Calculations on the N primary knock-on atom (PKA) in aluminium nitride in P6$_3$mc, no. 186 (wurtzite (B4), 4-fold coordinated by Al, 192-atom box at 0 K, initial momentum tilted about 3° from [000$\bar{1}$] and 3° from the bond vector toward a neighbor, with the Al atom 1.9 Å ahead lying 0.1 Å off the recoil axis) with r2SCAN molecular dynamics (remark: not checked against measurements) yield a minimum recoil energy to leave any persistent lattice defect of 112.0 eV and a minimum recoil energy to create a vacancy–interstitial pair of either the recoiling atom or another atom of 112.0 eV.

Calculations on the Si primary knock-on atom (PKA) in elemental silicon in Fd$\bar{3}$m, no. 227 (T = 0 K, 144 atoms, CN = 4 (Si), initial velocity along [-0.49 -1 -0.87], 56° off the PKA→bonded neighbor vector, impact parameter b = 1.4 Å to Si 3.6 Å ahead) with r2SCAN molecular dynamics (remark: not checked against measurements; may be too low, as the damage wasn't relaxed) yield a minimum recoil energy to leave any persistent lattice defect of 18.0 eV and a minimum recoil energy to create a vacancy–interstitial pair of either the recoiling atom or another atom of 18.0 eV.

Calculations on the Ge primary knock-on atom (PKA) in germanium in Fd$\bar{3}$m, no. 227 (4-fold coordinated by Ge, 144 atoms in the cell, 0 K, knock-on direction ≈3° from [111] and 3° from an outward bond vector, Ge atom 2.5 Å ahead and 0.1 Å off that line) with r2SCAN molecular dynamics (remark: not checked against measurements) yield a minimum recoil energy to leave any persistent lattice defect of 11.4 eV and a minimum recoil energy to create a vacancy–interstitial pair of either the recoiling atom or another atom of 11.4 eV.

Calculations on the Mg primary knock-on atom (PKA) in magnesium monoxide in Fm$\bar{3}$m, no. 225 (T = 0 K, 184 atoms, CN = 6 (O), initial velocity along [-1 -0.15 0.14], 12° off the PKA→bonded neighbor vector, impact parameter b = 0.4 Å to O 2.0 Å ahead) with r2SCAN molecular dynamics (remark: this method missed its lab check in oxides) yield a minimum recoil energy to leave any persistent lattice defect of 77.5 eV and a minimum recoil energy to create a vacancy–interstitial pair of either the recoiling atom or another atom of 77.5 eV.

Calculations on a recoiling O atom in Al2O3 (corundum structure, bonded to 4 Al, 190-atom cell at 0 K, kicked along [-0.2 -0.8 1 -0.17], 61° from pointing at a bonded neighbour, on a line that passes 0.9 Å from the Al atom 3.1 Å ahead) with PBEsol molecular dynamics (remark: the same calculation in r2SCAN missed its lab check in oxides) yield a minimum recoil energy to leave any persistent lattice defect of 23.7 eV.

With PBEsol molecular dynamics, we obtain for the C primary knock-on atom (PKA) in carbon in Fd$\bar{3}$m, no. 227 (4-fold coordinated by C, 184 atoms in the cell, 0 K, knock-on direction ≈3° from [100] and 52° from an outward bond vector, C atom 3.5 Å ahead and 0.2 Å off that line) (remark: not checked against measurements) a minimum recoil energy to leave any persistent lattice defect of 31.1 eV.

With r2SCAN molecular dynamics, we obtain for the Si primary knock-on atom (PKA) in SiGe in F$\bar{4}$3m, no. 216 (4 Ge nearest neighbours, 144-atom supercell at 0 K, initial velocity ~3° from [110] and 38° from the vector to one of those neighbours, aimed to pass 0.2 Å from the Si atom 3.9 Å ahead) (remark: not checked against measurements) a minimum recoil energy to leave any persistent lattice defect of 19.7 eV and a minimum recoil energy to create a vacancy–interstitial pair of either the recoiling atom or another atom of 19.7 eV.

With r2SCAN molecular dynamics, we obtain for the Ga primary knock-on atom (PKA) in gallium mononitride in P6$_3$mc, no. 186 (wurtzite phase, PKA bonded to 4 N, 192 atoms, T = 0 K, launched ~3° off the direction opposite one of its bonds, 67° off the vector to a bonded neighbor and 72° off the c-axis, aimed to miss the Ga atom 4.3 Å ahead by 1.3 Å) (remark: not checked against measurements) a minimum recoil energy to leave any persistent lattice defect of 23.7 eV and a minimum recoil energy to create a vacancy–interstitial pair of either the recoiling atom or another atom of 23.7 eV.